First-principles data

| formula | space group | case | method | remark | result | experiment |
|---|---|---|---|---|---|---|
| TiSnS4 | I-4 | - | GGA-PBEsol | - | hole effective mass (harmonic mean over directions) 0.775 m₀ | - |
| HfVO4 | C2/m | +0.8% biaxial strain in the (001) plane | r²SCAN | doubtful | hole effective mass (harmonic mean over directions) 3.825 m₀ | - |
| Cd2Zn2Se3Te | C2 | -0.5% biaxial strain in the (001) plane | mBEEF | doubtful: the result may have an error that comes from the set-up or the analysis | hole effective mass (harmonic mean over directions) 0.266 m₀ | - |
| C22H25Br2NO2S2Ge | P-1 | - | HSE06+D3(BJ) | doubtful | hole effective mass (harmonic mean over directions) 3.811 m₀ | - |
| YAlO3 | Pnma | +3% biaxial strain in the (100) plane, other dimensions held | LAK | - | hole effective mass (harmonic mean over directions) 1.063 m₀ | - |
| MgCdHg4Se2Te4 | C2 | - | GGA-PBEsol | doubtful: it relaxed to a cell whose proportions differ from the given one's by over 8% | hole effective mass (harmonic mean over directions) 0.511 m₀ | - |
| TaNb2VO10 | Cm | at 2 GPa | r²SCAN | - | hole effective mass (harmonic mean over directions) 2.273 m₀ | - |
| β-cristobalite SiO2 | I-42d | +2.25% shear strain between [100] and [001] | LDA | doubtful | hole effective mass (harmonic mean over directions) 2.420 m₀ | - |
| SrPtO3 | P6322 | on the lattice of CaPtO3 | r²SCAN+D3(BJ) | - | hole effective mass (harmonic mean over directions) 1.915 m₀ | - |
| Ag2CdSiS2Se2 | C2 | +1.6% uniaxial strain along [010], other dimensions held | GGA-PBEsol | - | hole effective mass (harmonic mean over directions) 1.029 m₀; ΔE vs. the undeformed cell 1.190 meV atom⁻¹; σ (uniaxial, tension positive) 1.157 GPa | - |
| orthorhombic AgCNS | Pnnm | - | GGA-PBEsol | - | hole effective mass (harmonic mean over directions) 0.772 m₀ | - |
| TlInCl6 | C2 | -2.4% biaxial strain in the (001) plane | rev-vdW-DF2 | doubtful | hole effective mass (harmonic mean over directions) 2.212 m₀ | - |
| 4H-ZnS | P63mc | +1.8% shear strain between [0001] and [1-100] | GGA-PBEsol | - | hole effective mass (harmonic mean over directions) 0.422 m₀; ΔE vs. the undeformed cell 0.566 meV atom⁻¹; shear stress σs 0.527 GPa | unstrained ZnS (phase not stated): hole mass 0.58 m_e (300 K, zincblende and wurtzite not distinguished) |
| Cs2AgBiCl6 double perovskite | - | -0.75% biaxial strain in the (001) plane | SCAN+rVV10 | - | hole effective mass (harmonic mean over directions) 0.437 m₀ | - |
| KLaHfTiO6 | F-43m | - | GGA-PBEsol | doubtful | hole effective mass (harmonic mean over directions) 1.303 m₀ | - |
| AlPGeS | P3m1 | - | LDA+SOC | - | hole effective mass (harmonic mean over directions) 0.456 m₀ | - |